DFT results

Crystal  Symmetry  Functional  μ_orb of the most magnetic element [μ_B]
bcc Fe  Im-3m  DFT (PBEsol)  0.043